crystal & system & method & remark & result \\
\hline
a bilayer of SnSSe (Se-Sn-S from the bottom) on PtSe2 in AbC AcB stacking & sites lettered from the bottom, anions in capitals, strained to a common lattice & HSE06 on r²SCAN+rVV10 geometries & not checked against measurements & VBM relative to the vacuum level above (at 0.33 of the way from Γ to K) -6.281 eV; proportion of the valence-band-edge state localised in layer 1 from the bottom 88 %; proportion of the valence-band-edge state localised in layer 2 from the bottom 12 %; CBM at M vs. vacuum (top surface) -5.194 eV; proportion of the conduction-band-edge state localised in layer 1 from the bottom 3 %; proportion of the conduction-band-edge state localised in layer 2 from the bottom 97 % \\
6L WS₂ stack with AbA BcB AbA CaC AbA BcB stacking & sites lettered from the bottom, anions in capitals & LDA & not checked against measurements & valence-band maximum (VBM) vs. vacuum above the slab -5.332 eV; E_CBM w.r.t. the vacuum above the top surface -4.418 eV \\
bilayer of MoSiGeN4 (N-Si-N-Mo-N-Ge-N from the bottom) in AbBcBbA BcCaCcB stacking & sites lettered from the bottom, anions in capitals & rev-vdW-DF2 & not checked against measurements & valence-band maximum (VBM) vs. vacuum above the slab -5.943 eV; E_CBM w.r.t. the vacuum above the top surface -5.019 eV \\
Al₂Se₃/Al₂Se₃ bilayer with α-In₂Se₃-type layers, sixfold sides facing each other and stacking sequence AbBcA BaCcB & sites lettered from the bottom, anions in capitals & rev-vdW-DF2 & not checked against measurements & valence-band maximum (VBM) vs. vacuum above the slab -4.844 eV; E_CBM w.r.t. the vacuum above the top surface -3.263 eV \\